At the PBEsol level, Cd₄Se₅Sn in I-4, #82 shows an effective mass of electrons of 0.90 m₀.